- amorphous In-Ga-Zn oxide (In:Ga:Zn = 3:2:1), O atom (bonded to 3 In and 1 Ga; 3.05 Å from the defect) at an O vacancy (charge 0; the missing O was bonded to 3 In and 1 Zn; nearest metals In at 1.9 Å, Zn at 1.9 Å, In at 2.1 Å, In at 3.2 Å and Zn at 3.5 Å): HSE06 on r²SCAN geometries (remark: such values missed their lab check; a learned potential made the glass; it may ionize in a larger cell) quadrupole coupling C_Q of ¹⁷O -2.09 MHz
- amorphous indium-zinc oxide (5:1 In:Zn), O atom (bonded to 4 In; 2.89 Å from the defect) at an O vacancy holding one H (charge +1; as H on metal; the missing O was bonded to 3 In; nearest metals In at 1.9 Å, In at 2.0 Å, In at 2.1 Å, In at 3.6 Å and In at 3.7 Å): LAK on r²SCAN geometries (remark: such values missed their lab check; a learned potential made the glass) quadrupole coupling C_Q of ¹⁷O 4.59 MHz
- a-Ga$_2$O$_3$, O atom (bonded to 3 Ga at 1.82 to 1.89 Å), defect-free, quenched sample 7: r2SCAN meta-GGA (remark: such values missed their lab check; a learned potential made the glass) quadrupole coupling C_Q of ¹⁷O 5.46 MHz, field-gradient asymmetry η 0.25
- amorphous indium-gallium oxide (1:1 In:Ga), O atom (bonded to 3 In and 1 Ga at 2.01 to 2.29 Å), defect-free, quenched sample 8: r2SCAN meta-GGA (remark: such values missed their lab check; a learned potential made the glass) quadrupole coupling C_Q of ¹⁷O -2.75 MHz, field-gradient asymmetry η 0.75
- amorphous gallium-zinc oxide (5:1 Ga:Zn), O atom (bonded to 2 Ga and 1 Zn; 2.58 Å from the defect) at an O vacancy holding one H (charge +1; as H on metal; the missing O was bonded to 3 Ga; nearest metals Ga at 1.6 Å, Ga at 1.9 Å, Ga at 2.3 Å, Ga at 3.2 Å and Ga at 3.6 Å): LAK on r²SCAN geometries (remark: such values missed their lab check; a learned potential made the glass; includes a lasting rearrangement of the glass) quadrupole coupling C_Q of ¹⁷O -3.07 MHz
- amorphous indium gallium zinc oxide with an atomic ratio of In:Ga:Zn = 1:3:6, O atom (bonded to 1 In, 1 Ga and 2 Zn; 3.47 Å from the defect) (the lower in coupling of 2 such) at an O vacancy with one H 3.6 Å away (charge -1; as H on metal; the missing O was bonded to 4 Zn; the metals nearest to the vacant site are Zn at 1.6 Å, In at 1.6 Å, Zn at 1.9 Å, Zn at 3.3 Å and Zn at 3.5 Å): LAK on r²SCAN geometries (remark: such values missed their lab check; a learned potential made the glass; metals trap two of the electrons, and in HSE06 such forms are almost never as stable as charge +1; the sign means little, as η is near 1) quadrupole coupling C_Q of ¹⁷O -2.76 MHz
- amorphous indium-zinc oxide (2:1 In:Zn), O atom (bonded to 2 In and 2 Zn; 2.79 Å from the defect) at interstitial H (charge -1; as a hydroxyl; nearest metals Zn at 2.4 Å, In at 2.6 Å, In at 2.7 Å, Zn at 2.8 Å and In at 2.9 Å): r2SCAN meta-GGA (remark: such values missed their lab check; a learned potential made the glass; it may ionize in a larger cell; metals trap two of the electrons, and in HSE06 such forms are almost never as stable as charge +1; includes a lasting rearrangement of the glass) quadrupole coupling C_Q of ¹⁷O 3.62 MHz, field-gradient asymmetry η 0.68
- amorphous indium gallium zinc oxide with an atomic ratio of In:Ga:Zn = 1:4:1, O atom (bonded to 1 In, 2 Ga and 1 Zn; 3.84 Å from the defect) at an O vacancy (charge +2; the missing O was bonded to 1 Ga and 2 Zn; nearest metals Ga at 2.2 Å, Zn at 2.4 Å, Zn at 2.6 Å, Ga at 3.2 Å and Ga at 3.5 Å): LAK on r²SCAN geometries (remark: such values missed their lab check; a learned potential made the glass; includes a lasting rearrangement of the glass) quadrupole coupling C_Q of ¹⁷O 2.97 MHz
- amorphous indium gallium zinc oxide with an atomic ratio of In:Ga:Zn = 1:2:1, O atom (bonded to 1 In and 2 Ga; 2.68 Å from the defect) at interstitial H (charge -1; as H on metal; nearest metals Ga at 1.5 Å, Zn at 2.3 Å, Ga at 3.1 Å, Ga at 3.2 Å and Ga at 3.2 Å): HSE06 on r²SCAN geometries (remark: such values missed their lab check; a learned potential made the glass; usually not the lowest form at this charge) quadrupole coupling C_Q of ¹⁷O 6.27 MHz
- amorphous InGaZnO4 of low density (5.24 g/cm³), O atom (neighbours Ga at 1.82 Å (which has 4 O), In at 2.16 Å (5 O), In at 2.19 Å (6 O); 3.47 Å from the defect) at an O vacancy with one H 2.3 Å away (charge +1; as H on metal; the missing O was bonded to 1 In, 1 Ga and 1 Zn; the metals nearest to the vacant site are In at 2.1 Å, Zn at 2.4 Å, Ga at 3.3 Å, In at 3.5 Å and Zn at 3.7 Å): LAK on r²SCAN geometries (remark: such values missed their lab check; a learned potential made the glass; includes a lasting rearrangement of the glass; the sign means little, as η is near 1) quadrupole coupling C_Q of ¹⁷O -4.05 MHz, field-gradient asymmetry η 0.92
- amorphous indium-gallium oxide (1:5 In:Ga), O atom (bonded to 1 In and 3 Ga; 3.17 Å from the defect) at interstitial H (charge -1; as a hydroxyl; nearest metals Ga at 2.3 Å, Ga at 2.5 Å, Ga at 2.6 Å, Ga at 2.7 Å and Ga at 2.7 Å): LAK on r²SCAN geometries (remark: such values missed their lab check; a learned potential made the glass; metals trap two of the electrons, and in HSE06 such forms are almost never as stable as charge +1; includes a lasting rearrangement of the glass) quadrupole coupling C_Q of ¹⁷O 2.32 MHz
- amorphous indium gallium zinc oxide with an atomic ratio of In:Ga:Zn = 1:3:2, O atom (bonded to 2 In and 2 Ga; 2.14 Å from the defect) at an O vacancy (charge +2; the missing O was bonded to 1 In, 1 Ga and 2 Zn; nearest metals Ga at 1.9 Å, Zn at 2.3 Å, Zn at 2.3 Å, In at 2.8 Å and Zn at 3.4 Å): r2SCAN meta-GGA (remark: such values missed their lab check; a learned potential made the glass) quadrupole coupling C_Q of ¹⁷O -2.48 MHz, field-gradient asymmetry η 0.77
- amorphous indium gallium zinc oxide with an atomic ratio of In:Ga:Zn = 1:1:4, O atom (bonded to 1 In and 2 Zn at 1.92 to 2.06 Å), defect-free, quenched sample 5: r2SCAN meta-GGA (remark: such values missed their lab check; a learned potential made the glass) quadrupole coupling C_Q of ¹⁷O 3.82 MHz, field-gradient asymmetry η 0.32
- amorphous indium gallium zinc oxide with an atomic ratio of In:Ga:Zn = 2:3:1, O atom (bonded to 2 In and 2 Ga; 2.76 Å from the defect) at an O vacancy holding one H (charge +1; as H on metal; the missing O was bonded to 2 In and 2 Ga; nearest metals In at 2.1 Å, Ga at 2.2 Å, Ga at 2.4 Å, In at 2.5 Å and Zn at 2.9 Å): LAK on r²SCAN geometries (remark: such values missed their lab check; a learned potential made the glass) quadrupole coupling C_Q of ¹⁷O 2.46 MHz
- amorphous gallium-zinc oxide (1:2 Ga:Zn), O atom (bonded to 4 Zn; 2.81 Å from the defect) at an O vacancy (charge 0; the missing O was bonded to 1 Ga and 3 Zn; nearest metals Zn at 1.4 Å, Ga at 1.7 Å, Zn at 1.9 Å, Zn at 2.4 Å and Zn at 3.4 Å): r2SCAN meta-GGA (remark: such values missed their lab check; a learned potential made the glass) quadrupole coupling C_Q of ¹⁷O -1.73 MHz, field-gradient asymmetry η 0.36
- amorphous indium gallium zinc oxide with an atomic ratio of In:Ga:Zn = 2:1:3, O atom (bonded to 2 In and 2 Zn; 2.63 Å from the defect) at an O vacancy holding two H (charge 0; as two H on metals; the missing O was bonded to 3 In and 1 Zn; nearest metals In at 2.0 Å, In at 2.1 Å, Zn at 2.5 Å, In at 2.6 Å and Zn at 3.2 Å): HSE06 on r²SCAN geometries (remark: such values missed their lab check; a learned potential made the glass) quadrupole coupling C_Q of ¹⁷O -2.97 MHz
- amorphous indium-gallium oxide (3:1 In:Ga), O atom (bonded to 3 In and 1 Ga; 3.44 Å from the defect) at interstitial H (charge -1; as a hydroxyl; nearest metals Ga at 2.7 Å, Ga at 2.7 Å, In at 2.8 Å, In at 2.8 Å and Ga at 3.2 Å): r2SCAN meta-GGA (remark: such values missed their lab check; a learned potential made the glass; metals trap two of the electrons, and in HSE06 such forms are almost never as stable as charge +1; includes a lasting rearrangement of the glass) quadrupole coupling C_Q of ¹⁷O 2.58 MHz, field-gradient asymmetry η 0.10
- amorphous In-Ga-Zn oxide (In:Ga:Zn = 4:1:1), O atom (bonded to 1 In, 1 Ga and 2 Zn at 1.90 to 2.16 Å), defect-free, quenched sample 6: HSE06 on r²SCAN geometries (remark: such values missed their lab check; a learned potential made the glass) quadrupole coupling C_Q of ¹⁷O -3.28 MHz
- amorphous Ga-Zn oxide (Ga:Zn = 1:1), O atom (bonded to 2 Ga and 1 Zn; 2.59 Å from the defect) at an O vacancy (charge 0; the missing O was bonded to 2 Ga and 1 Zn; nearest metals Ga at 1.4 Å, Zn at 1.8 Å, Ga at 2.0 Å, Zn at 3.1 Å and Zn at 3.2 Å): HSE06 on r²SCAN geometries (remark: such values missed their lab check; a learned potential made the glass) quadrupole coupling C_Q of ¹⁷O 5.01 MHz
- amorphous indium-gallium oxide (2:1 In:Ga), O atom (bonded to 2 In and 1 Ga; 2.86 Å from the defect) at interstitial H (charge -1; as a hydroxyl; nearest metals In at 2.5 Å, Ga at 2.6 Å, In at 2.6 Å, In at 2.7 Å and In at 3.3 Å): r2SCAN meta-GGA (remark: such values missed their lab check; a learned potential made the glass; metals trap two of the electrons, and in HSE06 such forms are almost never as stable as charge +1) quadrupole coupling C_Q of ¹⁷O 4.40 MHz, field-gradient asymmetry η 0.75
- amorphous indium gallium zinc oxide with an atomic ratio of In:Ga:Zn = 3:1:1, O atom (bonded to 2 In, 1 Ga and 1 Zn at 2.00 to 2.29 Å), defect-free, quenched sample 8: r2SCAN meta-GGA (remark: such values missed their lab check; a learned potential made the glass) quadrupole coupling C_Q of ¹⁷O 2.62 MHz, field-gradient asymmetry η 0.36
- amorphous indium gallium zinc oxide with an atomic ratio of In:Ga:Zn = 3:1:2, O atom (bonded to 1 In, 1 Ga and 2 Zn; to 1 In, 1 Ga and 1 Zn without the defect; 3.52 Å from the defect) at an O vacancy (charge 0; the missing O was bonded to 4 In; nearest metals In at 2.0 Å, In at 2.1 Å, In at 2.2 Å, In at 2.6 Å and Ga at 3.5 Å): r2SCAN meta-GGA (remark: such values missed their lab check; a learned potential made the glass; includes a lasting rearrangement of the glass) quadrupole coupling C_Q of ¹⁷O 2.46 MHz, field-gradient asymmetry η 0.87
- amorphous indium-zinc oxide (1:5 In:Zn), O atom (bonded to 3 In and 1 Zn; 2.44 Å from the defect) at an O vacancy (charge +2; the missing O was bonded to 2 In and 2 Zn; nearest metals Zn at 2.3 Å, Zn at 2.4 Å, In at 2.4 Å, In at 2.7 Å and Zn at 2.9 Å): LAK on r²SCAN geometries (remark: such values missed their lab check; a learned potential made the glass) quadrupole coupling C_Q of ¹⁷O -2.46 MHz
- amorphous Ga-Zn oxide (Ga:Zn = 2:1), O atom (bonded to 1 Ga and 2 Zn; 2.94 Å from the defect) at an O vacancy holding one H (charge +1; as H on metal; the missing O was bonded to 2 Ga and 1 Zn; nearest metals Ga at 1.6 Å, Zn at 1.9 Å, Ga at 2.1 Å, Zn at 3.4 Å and Zn at 3.7 Å): HSE06 on r²SCAN geometries (remark: such values missed their lab check; a learned potential made the glass) quadrupole coupling C_Q of ¹⁷O -5.33 MHz